First-principles data

AlPb2NbO6 [Amm2] / DFT-r2SCAN / volumetric mass density: 8.505 g cm⁻³ / ⟨d_NN⟩: 2.035 Å / unit cell dimension a: 7.817 Å / b: 5.604 Å / c-axis lattice parameter: 5.618 Å / average nearest-neighbor distance at the 6-coordinate Al site: 1.966 Å
Ni₃Pd [I4/mmm, #139] / DFT-r2SCAN / volumetric mass density: 9.989 g cm⁻³ / ⟨d_NN⟩: 2.546 Å / unit cell dimension a: 3.610 Å / c-axis lattice parameter: 14.41 Å / average nearest-neighbor distance at the 12-coordinate Pd site: 2.551 Å
Re₃Se₂Te₄ [P6̄m2, #187] / r²SCAN+rVV10 / volumetric mass density: 9.100 g cm⁻³ / ⟨d_NN⟩: 2.636 Å / unit cell dimension a: 3.535 Å / c-axis lattice parameter: 20.69 Å / average nearest-neighbor distance at the 6-coordinate Re site: 2.637 Å
Sn₄Pt₅Ag₃Zr₄ [P4̄3m, #215] / DFT-r2SCAN / volumetric mass density: 11.87 g cm⁻³ / ⟨d_NN⟩: 2.851 Å / unit cell dimension a: 6.689 Å / average nearest-neighbor distance at the 8-coordinate Pt site: 2.888 Å
V2CuAl2Ga [I4/mmm] / DFT-PBEsol / volumetric mass density: 5.931 g cm⁻³ / ⟨d_NN⟩: 2.636 Å / unit cell dimension a: 3.754 Å / c-axis lattice parameter: 22.98 Å / average nearest-neighbor distance at the 14-coordinate V site: 2.844 Å
CoZr₄Si₄ [C2/m, #12] / DFT-r2SCAN / volumetric mass density: 5.957 g cm⁻³ / ⟨d_NN⟩: 2.520 Å / unit cell dimension a: 9.852 Å / b: 3.727 Å / c-axis lattice parameter: 8.586 Å / angle between the a and c axes of the conventional cell: 108.5 degrees
AlAg [P2₁3, #198] / DFT-r2SCAN / volumetric mass density: 6.746 g cm⁻³ / ⟨d_NN⟩: 2.647 Å / unit cell dimension a: 5.102 Å / average nearest-neighbor distance at the 13-coordinate Ag site: 2.924 Å
PtPd₃Y₄ [P4/mmm, #123] / DFT-PBEsol / volumetric mass density: 8.746 g cm⁻³ / ⟨d_NN⟩: 2.990 Å / unit cell dimension a: 4.876 Å / c-axis lattice parameter: 6.946 Å / average nearest-neighbor distance at the 8-coordinate Pd site: 2.996 Å
Be₃Mg₂Se₄Te [Imm2, #44] / DFT-HSE06 / volumetric mass density: 4.006 g cm⁻³ / ⟨d_NN⟩: 2.372 Å / unit cell dimension a: 3.866 Å / b: 3.895 Å / c-axis lattice parameter: 28.58 Å / average nearest-neighbor distance at the 4-coordinate Be site: 2.310 Å
TcRb₂CsO₄ [I4̄, #82] / DFT-HSE06 / volumetric mass density: 4.199 g cm⁻³ / ⟨d_NN⟩: 2.201 Å / unit cell dimension a: 6.420 Å / c-axis lattice parameter: 8.938 Å
Sn₂NiPd₄In [Amm2, #38] / DFT-PBEsol / volumetric mass density: 10.72 g cm⁻³ / ⟨d_NN⟩: 2.678 Å / unit cell dimension a: 4.243 Å / b: 7.326 Å / c-axis lattice parameter: 8.341 Å / average nearest-neighbor distance at the 12-coordinate In site: 2.881 Å
SrHfO3 [R-3c] / DFT-PBEsol / volumetric mass density: 7.747 g cm⁻³ / ⟨d_NN⟩: 2.157 Å / unit cell dimension a: 5.769 Å / c-axis lattice parameter: 14.02 Å / average nearest-neighbor distance at the 6-coordinate Hf site: 2.067 Å [measured: SrHfO3 (orthorhombic perovskite, Pnma): density 7.6 g/cm³]
Al₂Ag₄Y₃ [C2/m, #12] / DFT-r2SCAN / volumetric mass density: 6.374 g cm⁻³ / ⟨d_NN⟩: 2.776 Å / unit cell dimension a: 10.80 Å / b: 4.595 Å / c-axis lattice parameter: 8.724 Å / angle between the a and c axes of the conventional cell: 115.1 degrees
GaAlAg₂GeO₆ [C2, #5] / DFT-r2SCAN / volumetric mass density: 5.905 g cm⁻³ / ⟨d_NN⟩: 1.946 Å / unit cell dimension a: 5.014 Å / b: 8.711 Å / c-axis lattice parameter: 6.348 Å / angle between the a and c axes of the conventional cell: 102.6 degrees
ZnIr₂Zr₂ [P4/mbm, #127] / DFT-r2SCAN / volumetric mass density: 11.47 g cm⁻³ / unit cell dimension a: 7.562 Å / c-axis lattice parameter: 3.201 Å / average nearest-neighbor distance at the 6-coordinate Zr site: 2.746 Å
C₆H₆N₂O₂Se [P1̄, #2] / r²SCAN+D3(BJ) / volumetric mass density: 2.005 g cm⁻³ / ⟨d_NN⟩: 1.172 Å / unit cell dimension a: 4.883 Å / b: 5.790 Å / c-axis lattice parameter: 12.86 Å / average nearest-neighbor distance at the 2-coordinate Se site: 1.858 Å
TiCaCl₅ [C2/c, #15] / DFT-r2SCAN / volumetric mass density: 2.347 g cm⁻³ / ⟨d_NN⟩: 2.450 Å / unit cell dimension a: 11.12 Å / b: 7.943 Å / c-axis lattice parameter: 9.358 Å / angle between the a and c axes of the conventional cell: 114.8 degrees
B2 PdAl [Pm-3m] / DFT-r2SCAN / volumetric mass density: 7.792 g cm⁻³ / ⟨d_NN⟩: 2.643 Å / unit cell dimension a: 3.052 Å / average nearest-neighbor distance at the 8-coordinate Al site: 2.643 Å [measured: density 7.812 g/cm³ (cubic, phase stable above 1128 K, X-ray), a = 3.053 Å (B2, high-temperature phase, 560-700 C)]
Cu₄FeV [Cmmm, #65] / DFT-PBEsol (remark: doubtful) / volumetric mass density: 8.783 g cm⁻³ / ⟨d_NN⟩: 2.434 Å / unit cell dimension a: 3.452 Å / b: 11.52 Å / c-axis lattice parameter: 3.433 Å / average nearest-neighbor distance at the 12-coordinate Cu site: 2.528 Å
BiNiAuSrSb [P4/nmm, #129] / DFT-r2SCAN / volumetric mass density: 9.397 g cm⁻³ / ⟨d_NN⟩: 2.785 Å / unit cell dimension a: 4.749 Å / c-axis lattice parameter: 10.56 Å / average nearest-neighbor distance at the 4-coordinate Au site: 2.844 Å
Fe₃W₂Sb [P6₃/mmc, #194] / DFT-PBEsol / volumetric mass density: 13.56 g cm⁻³ / ⟨d_NN⟩: 2.461 Å / unit cell dimension a: 4.863 Å / c-axis lattice parameter: 7.852 Å / average nearest-neighbor distance at the 6-coordinate Sb site: 2.480 Å
Ga₂IrSc₅ [I4/mmm, #139] / DFT-r2SCAN / volumetric mass density: 6.056 g cm⁻³ / ⟨d_NN⟩: 2.867 Å / unit cell dimension a: 4.728 Å / c-axis lattice parameter: 13.65 Å / average nearest-neighbor distance at the 14-coordinate Sc site: 3.107 Å
Ga₂NiCo₄Ru [R3̄m, #166] / DFT-r2SCAN / volumetric mass density: 9.383 g cm⁻³ / ⟨d_NN⟩: 2.446 Å / unit cell dimension a: 4.063 Å / c-axis lattice parameter: 19.87 Å / average nearest-neighbor distance at the 14-coordinate Ga site: 2.651 Å
Co4Sb4SeS3 [R3] / DFT-HSE06 / volumetric mass density: 7.453 g cm⁻³ / ⟨d_NN⟩: 2.393 Å / unit cell dimension a: 8.286 Å / c-axis lattice parameter: 10.10 Å / average nearest-neighbor distance at the 6-coordinate Co site: 2.430 Å
RbPb2F5 [I4/mmm] / rev-vdW-DF2 / volumetric mass density: 6.625 g cm⁻³ / ⟨d_NN⟩: 2.426 Å / unit cell dimension a: 4.686 Å / average nearest-neighbor distance at the 12-coordinate Rb site: 3.082 Å
Sc8Au6InGa [C2/m] / DFT-r2SCAN / volumetric mass density: 9.077 g cm⁻³ / ⟨d_NN⟩: 2.881 Å / unit cell dimension a: 15.98 Å / b: 4.813 Å / c-axis lattice parameter: 8.335 Å / angle between the a and c axes of the conventional cell: 99.95 degrees
Cu₆GdLaCa [P6/mmm, #191] / DFT-PBEsol / volumetric mass density: 7.048 g cm⁻³ / ⟨d_NN⟩: 2.629 Å / unit cell dimension a: 7.303 Å / c-axis lattice parameter: 7.321 Å
BiPd₆Pb [Amm2, #38] / DFT-r2SCAN / volumetric mass density: 12.84 g cm⁻³ / ⟨d_NN⟩: 2.876 Å / unit cell dimension a: 8.166 Å / b: 5.787 Å / c-axis lattice parameter: 17.32 Å
La₄GeP₂Se [Cmmm, #65] / DFT-r2SCAN / volumetric mass density: 5.518 g cm⁻³ / ⟨d_NN⟩: 3.049 Å
Ga [Fm-3m] / DFT-r2SCAN / volumetric mass density: 6.531 g cm⁻³ / ⟨d_NN⟩: 2.927 Å / unit cell dimension a: 4.139 Å / minimum pair distance r_min around Ga sites: 2.927 Å [measured: Ga (α, Cmce): density 5.9 g/cm³]
Pt₅La [R3m, #160] / DFT-PBEsol / volumetric mass density: 17.39 g cm⁻³ / ⟨d_NN⟩: 2.794 Å / unit cell dimension a: 5.319 Å / c-axis lattice parameter: 13.03 Å / average nearest-neighbor distance at the 16-coordinate La site: 3.154 Å
GeSc₂HfO₆ [P6̄m2, #187] / DFT-r2SCAN / volumetric mass density: 5.771 g cm⁻³ / ⟨d_NN⟩: 2.064 Å / unit cell dimension a: 3.448 Å / c-axis lattice parameter: 12.21 Å / average nearest-neighbor distance at the 3-coordinate Ge site: 1.991 Å